First-principles data

Crystal  Space group  Case  Method  dNN(F–Mg) at q = -1 [Å]
ordered Mg0.5Zn0.5O  Pmc2_1, no. 26  F at an interstitial site, ordered alloy  HSE06  1.97